Formula  System  Functional  Remark  QCC C_Q for Zn-67 [MHz]  Quadrupolar asymmetry
amorphous InGaZnO4 (cooled at 3 K/ps)  Zn atom (bonded to 4 O at 1.97 to 2.07 Å), defect-free, quenched sample 1  r²SCAN  such values missed their lab check; a learned potential made the glass  -15.6  0.60